Computed values

With RPBE on rescaled r2SCAN geometries, we obtain for a freestanding 1.18-nm-thick (001)-oriented thin film of niobium arsenide (I41md) (asymmetric slab of 8 atomic layers, ordered Cl adlayer (8.3 atoms/nm²) on the Nb-terminated top surface) (remark: not checked against measurements) a [E(slab + n Cl) − E(slab) − (n/2) E(Cl2)]/n without ZPE of -2.84 eV.

Calculations on a freestanding 0.78-nm-thick (001)-oriented thin film of molybdenum disilicide (I4/mmm) (slab of 6 atomic layers cleaved to leave Si 1.29 Å above the underlying Mo plane on each face, upper face carrying an ordered array of 9.7 Cl adatoms per nm²) with DFT-r2SCAN (remark: not checked against measurements; the adsorbed atoms are so close that they probably repel and overlap) yield a [E(slab + n Cl) − E(slab) − (n/2) E(Cl2)]/n without ZPE of -2.17 eV.

Calculations on a freestanding 0.72-nm-thick (100)-oriented thin film of nickel monoaluminide (Pm-3m) (ordered array of 6.1 chlorine adatoms per nm² on the upper face of 5 atomic layers ending in aluminum on both sides) with DFT-r2SCAN (remark: not checked against measurements) yield a [E(slab + n Cl) − E(slab) − (n/2) E(Cl2)]/n without ZPE of -2.94 eV.